r2SCAN run on rhodium bromide (RhBr3), Te-for-Br substitution in a sheet, on 1 of 24 sublattice sites (remark: doubtful) finished: electron affinity χ = 5.32 eV
r2SCAN run on WMo3P6As2 (Cm) finished: E_f = -0.45 eV atom⁻¹
LAK run on orthorhombic magnesium cadmium mercury sulfide (Mg2Cd5HgS8) (Fmm2, no. 42) (remark: doubtful: it includes the strain energy of another functional's geometry) finished: excess enthalpy over a mechanical mixture of P-4m2 MgCd3S4 and P-4m2 MgHg3S4 = 0.537 meV/atom
PBEsol run on monoclinic zinc mercury selenide (ZnHg2Se3) (Cm, no. 8) finished: V/N = 26.6 Å3/atom
rMS-RPBEl run on tetragonal iron silicide (Fe8Si) (I4/mmm, no. 139) finished: DOS within ~0.2 eV of EF = 0.915 states/eV per atom, DOS spin polarization near EF = 12.13 %, highest spin magnetic moment among all atomic sites = 1.552 μ_B
PBEsol+DMFT run on cubic Rh-Co-Zn-Al compound RhCoZnAl (F-43m, no. 216), (110) slab, 6.2 Å thick film finished: max. long-lived d moment (PM state) = 0.958 μ_B, largest instantaneous d-electron local moment = 1.555 μ_B, mass enhancement m*/m = 2.695
r2SCAN+rVV10 run on monoclinic W2Ta2SSe7 (Pm, no. 6), neutral interstitial Cu atom, 24-atom supercell, elemental reference states finished: defect formation energy = -0.17 eV
PBEsol run on L10 FeNi, Sn-for-Fe substitution, on 1 of 16 sublattice sites finished: DOS within ~0.4 eV of EF = 0.795 states/eV per atom, DOS spin polarization near EF = -31.90 %, net μ_spin per cell = 47.6 μ_B, highest spin magnetic moment among all atomic sites = 2.654 μ_B
PET-MAD-S 1.6 (machine-learned potential) run on Y12Pb2As7Sb7 (P-1), close pair finished: pair interaction energy E_int (negative values indicate attraction) = 0.023 eV
EAM (force field) run on rhombohedral Pt-Au compound PtAu3 (R-3m, no. 166), (11-20) slab, 7.1 Å thick film finished: surface energy σ = 0.74 J/m^2
r2SCAN run on Cd7Se5Te2 (R3m), Li substituting for Cd (site 7 of 7), 1 in 21 finished: a-axis lattice constant = 4.393 Å, unit-cell edge length c = 76.17 Å, mean dopant-site bond length (CN = 4) = 2.636 Å, ΔV_atom/V_atom = -0.906 %
vdW-DF-cx run on rhombohedral manganese tungsten oxide (Mn3WO6) (R3, no. 146), Au-for-Mn substitution (site 2 of 3), on 1 of 12 sublattice sites finished: net μ_spin per cell = 16 μ_B, highest spin magnetic moment among all atomic sites = 4.415 μ_B